{"formula": "YP", "sg": "Pm-3m", "xc": "HSE06 hybrid DFT", "remark": "doubtful: it includes the strain energy of another functional's geometry", "formation enthalpy [eV per atom]": -1.22, "measured": "YP (NaCl type, Fm-3m): formation enthalpy = -73.7 kcal/mol"}
{"formula": "As₂S₂Te", "sg": "I4/mmm", "xc": "GGA-PBEsol", "formation enthalpy [eV per atom]": 0.18}
{"formula": "half-Heusler ZrPtPb", "xc": "AM05", "formation enthalpy [eV per atom]": -0.67}
{"formula": "Ca₃MgGa₁₆", "sg": "Pm", "xc": "SevenNet-l3i5 (machine-learned potential)", "formation enthalpy [eV per atom]": -0.25}
{"formula": "Sc2H2FBr3", "sg": "P3m1", "xc": "rev-vdW-DF2", "formation enthalpy [eV per atom]": -1.82}
{"formula": "MoCoGaC", "sg": "P63mc", "xc": "r2SCAN+rVV10", "formation enthalpy [eV per atom]": -0.06}
{"formula": "C₂₂H₃₂Te₄", "sg": "P1̄", "xc": "PBEsol+D3(BJ)", "remark": "doubtful: it includes the strain energy of another functional's geometry", "formation enthalpy [eV per atom]": 0.00}
{"formula": "Hf₃CoO", "sg": "Cmcm", "xc": "GGA-PBEsol", "formation enthalpy [eV per atom]": -1.34}
{"formula": "Cr₄AgCdSe₈", "sg": "F4̄3m", "xc": "HSE06 hybrid DFT", "formation enthalpy [eV per atom]": -0.76}
{"formula": "Ta8Mg", "sg": "I4/mmm", "xc": "PET-OMAD-S (machine-learned potential)", "formation enthalpy [eV per atom]": 0.14}
{"formula": "MgTiTe₂", "sg": "P6₃/mmc", "xc": "PET-OMat-S (machine-learned potential)", "formation enthalpy [eV per atom]": -0.65}
{"formula": "Ti6Ge2Pt", "sg": "P-62m", "xc": "HSE06 hybrid DFT", "formation enthalpy [eV per atom]": -0.67}